Simulation summary

With r2SCAN+rVV10, we obtain for the ligand transfer F* + HCl → Cl* + HF, which hands Cl to a top Zr atom (originally bonded to 6 F) on β-ZrF4 (-111) facet (simulation cell with a 1.80 nm² cross-section parallel to the surface) a new Cl–Zr bond length in the product of 2.33 Å.